Calculated properties

Compound, Symmetry, Theory, Splitting of the top two valence bands [eV]
C38H32Cl4Si2, P-1, r2SCAN+rVV10, 0.11